DFT results

Within DFT (r2SCAN), Tb5ZnS4 (I4/m) is found to have a formation energy from the elements of -1.9 eV/atom.